Simulation summary

Task: estimate the r²SCAN result for hexagonal Pd$_{3}$Sc$_{5}$ in P6$_{3}$/mcm, no. 193.
Answer: ⟨V$_{Bader}$⟩(Sc) 13.1 Å^3 and ⟨V$_{Bader}$⟩(Pd) 29.8 Å^3

Task: estimate the r²SCAN+rVV10 result for orthorhombic AlAuS$_{2}$ in Cmme, no. 67.
Answer: energy above the convex hull 134 meV atom⁻¹, E$_{coh}$ 4.14 eV/atom, volumetric mass density 5.30 g cm⁻³ and formation energy E$_{f}$ calculated with spin–orbit coupling (SOC) -0.702 eV/atom

Task: estimate the r²SCAN+rVV10 result for triclinic C$_{7}$H$_{6}$ClNS in P-1, no. 2.
Answer: calculated derivative of the smallest direct gap with respect to ln V 2.10 eV and K 12.4 GPa

Task: estimate the r²SCAN result for rhombohedral InAu$_{3}$Pd$_{3}$ in R-3m, no. 166.
Answer: ρλ product along the least favorable axis 24.5 ×10⁻¹⁶ Ω m²

Task: estimate the r²SCAN result for Sc5Co2As in I4/mcm.
Answer: ⟨V$_{Bader}$⟩(Sc) 13.4 Å^3, ⟨V$_{Bader}$⟩(Co) 25.1 Å^3 and ⟨V$_{Bader}$⟩(As) 32.9 Å^3

In experiments on TbH2 (Fm-3m), the formation enthalpy is -50.9 kcal/mol (from dissociation pressures).
Task: estimate the r²SCAN result for cubic TbH$_{2}$ in Fm-3m, no. 225.
Answer: formation energy -0.80 eV/atom

Task: estimate the r²SCAN+rVV10 result for SrYSb in I4/mmm.
Answer: net spin moment 0.25 Bohr magnetons per atom

Task: estimate the r²SCAN result for hexagonal Al$_{3}$FeTa$_{2}$ in P6$_{3}$/mmc, no. 194.
Answer: average volume per atom 14.8 Å³ per atom

Q: What does r²SCAN give for tetragonal AlNi$_{3}$La$_{2}$Ge$_{4}$ in P-4m2, no. 115?
A: The main component V$_{zz}$ of the EFG tensor at La is 5.39 ×10²¹ V/m², the η$_{Q}$(La) is 0.48, the abs(C$_{Q}$) for La is 26.8 MHz, the maximum lanthanum nuclear quadrupole resonance (NQR) frequency is 5.61 MHz, the main component V$_{zz}$ of the EFG tensor at Al is -1.25 ×10²¹ V/m² and the η$_{Q}$(Al) is 0.00.

Task: estimate the r²SCAN result for LaPd2SnP in P4/nmm.
Answer: absorptive part of the interband relative permittivity at 3 eV 11 and absorptive part of the interband relative permittivity at 5 eV 7.1

Task: estimate the r²SCAN+U shifted to the HSE06 gap result for cubic MnMg$_{3}$Rb$_{4}$F$_{12}$ in Im-3m, no. 229.
Answer: direct absorption edge (α = 10 μm⁻¹) 9.49 eV, linear absorption coefficient (direct transitions, 589 nm) 0.00 per μm and ideal solar conversion efficiency of a 0.5 micron thick PV cell without phonon-assisted absorption 0.0 %

Task: estimate the r²SCAN shifted to the HSE06 gap + spin-orbit coupling result for rhombohedral FrAtBr$_{2}$ in R-3m, no. 166.
Answer: ordinary-ray index of refraction at a wavelength of 589 nm 1.84 and index of refraction for c-polarized light (589 nm) 2.63

Q: What does r²SCAN give for hexagonal NiCo$_{6}$P$_{4}$ in P-6m2, no. 187?
A: The bulk modulus B$_{0}$ is 232 GPa.

Q: What does r²SCAN give for tetragonal Zn$_{5}$Pt$_{2}$Rh in I4/mmm, no. 139?
A: The R(450 nm) is 42 %, the R(550 nm) is 57 %, the R(633 nm) is 60 % and the R(650 nm) is 61 %.

Q: What does r²SCAN give for tetragonal ZnNi$_{15}$Ge$_{4}$ in P4/mmm, no. 123?
A: The Ni-3d N(E$_{F}$) per eV per Ni atom is 0.66, the Zn-3d N(E$_{F}$) per eV per Zn atom is 0.011, the Ge-4s N(E$_{F}$) per eV per Ge atom is 0.017 and the Ge-4p N(E$_{F}$) per eV per Ge atom is 0.092.

Task: estimate the r²SCAN+rVV10 result for monoclinic U$_{2}$CrNa$_{2}$Se$_{6}$ in C2/m, no. 12.
Answer: shortest Cr–Se distance 2.61 Å, shortest U–Se distance 2.82 Å and shortest Na–Se distance 2.96 Å